First-principles data

We ran DFT (PBE) on cubic PtPdSi (F-43m) (-3% uniaxial strain along [001]) and found that its density is 11.63 g/cm³, its mean distance to the nearest neighbour is 2.482 Å, its shortest distance from Pd to its first shell of neighbours is 2.482 Å, its longest distance from Pd to its first shell of neighbours is 2.482 Å and its mean transverse strain is 1.305 %. When simple cubic Ge is calculated with DFT (PBE), the density is 6.052 g/cm³, the mean distance to the nearest neighbour is 2.711 Å, the lattice constant a is 2.711 Å and the mean distance from the Ge site to its 3 nearest neighbours is 2.711 Å. When Ge (fcc, Fd-3m) is measured, the density is 5.32 g/cm³ (293 K). We ran DFT (PBEsol) on Nb2AlC MAX phase (P63/mmc) and found that its density is 6.520 g/cm³, its mean distance to the nearest neighbour is 2.340 Å, its lattice constant a is 3.090 Å, its lattice constant c is 13.85 Å and its mean distance from the Al site to its 12 nearest neighbours is 2.972 Å. Experiment gives it a density of 6.5 g/cm³ (theoretical density from lattice parameters) and a = 3.1, c = 13.8 Å (MAX phase). We ran r2SCAN meta-GGA on orthorhombic TiVW2N2 (C2221) and found that its density is 11.88 g/cm³, its mean distance to the nearest neighbour is 2.076 Å, its lattice constant a is 5.965 Å, its lattice constant b is 7.773 Å and its lattice constant c is 5.965 Å. When Y2InN3 (P-3m1) is calculated with DFT (PBEsol), the density is 6.769 g/cm³, the mean distance to the nearest neighbour is 2.384 Å, the lattice constant a is 3.417 Å, the lattice constant c is 8.117 Å and the mean distance from the Y site to its 6 nearest neighbours is 2.401 Å. When 2H-SiGe is calculated with DFT (PBE), the density is 3.789 g/cm³, the mean distance to the nearest neighbour is 2.425 Å, the lattice constant a is 3.952 Å, the lattice constant c is 6.526 Å and the mean distance from the Si site to its 4 nearest neighbours is 2.429 Å. When cubic AgInIr4O8 (F-43m) is calculated with DFT (PBE), the density is 10.16 g/cm³, the mean distance to the nearest neighbour is 2.103 Å, the lattice constant a is 9.011 Å and the mean distance from the Ag site to its 4 nearest neighbours is 2.297 Å. We ran DFT (PBEsol) on Al4AsN3 (P-43m) and found that its density is 3.590 g/cm³, its mean distance to the nearest neighbour is 2.009 Å, its lattice constant a is 4.703 Å and its mean distance from the N site to its 4 nearest neighbours is 1.974 Å. We ran DFT (PBEsol) on hexagonal AuMgPt4 (P-6) and found that its density is 17.96 g/cm³, its mean distance to the nearest neighbour is 2.751 Å, its lattice constant a is 4.803 Å, its lattice constant c is 4.636 Å and its mean distance from the Au site to its 12 nearest neighbours is 2.796 Å. When BiTaO4 (C2/c) is calculated with DFT (PBEsol), the density is 9.613 g/cm³, the mean distance to the nearest neighbour is 1.999 Å, the lattice constant a is 7.081 Å, the lattice constant b is 11.17 Å, the lattice constant c is 5.048 Å and the β of the conventional cell is 128.2 °. When BiTaO4 (phase not stated) is measured, the density is 9.149 g/cm³ (from XRD lattice parameters). When tetragonal Al3Sn (I4/mmm) is calculated with DFT (PBEsol), the density is 4.364 g/cm³, the mean distance to the nearest neighbour is 2.982 Å, the lattice constant a is 4.217 Å, the lattice constant c is 8.546 Å and the mean distance from the Sn site to its 12 nearest neighbours is 2.995 Å. When InP is calculated with DFT (PBE), the density is 4.571 g/cm³, the mean distance to the nearest neighbour is 2.581 Å, the lattice constant a is 5.961 Å and the mean distance from the In site to its 4 nearest neighbours is 2.581 Å. When it is measured, the density is 4.79 g/cm³ (cubic) and a = 5.87 Å (300 K). When cubic La2RuAlO6 (Fm-3m) is calculated with DFT (PBEsol), the density is 7.354 g/cm³, the mean distance to the nearest neighbour is 2.041 Å, the lattice constant a is 7.682 Å and the mean distance from the Ru site to its 6 nearest neighbours is 1.985 Å. When SiMoN2F4 (Amm2) is calculated with PBE+D3(BJ), the density is 3.260 g/cm³, the mean distance to the nearest neighbour is 1.709 Å, the lattice constant a is 5.641 Å, the lattice constant b is 8.266 Å, the lattice constant c is 4.983 Å and the mean distance from the Si site to its 4 nearest neighbours is 1.655 Å. We ran DFT (PBEsol) on orthorhombic CdSTe4 (Pmn21) and found that its density is 5.877 g/cm³, its mean distance to the nearest neighbour is 2.699 Å, its lattice constant a is 8.567 Å, its lattice constant b is 7.863 Å, its lattice constant c is 5.494 Å and its mean distance from the Te site to its first shell of neighbours is 2.752 Å. We ran DFT (PBEsol) on CdZnSn2O6 (R3) (R3 order with 54% unlike pairs) and found that its density is 6.914 g/cm³, its mean distance to the nearest neighbour is 2.043 Å, its lattice constant a is 5.420 Å and its lattice constant c is 28.95 Å.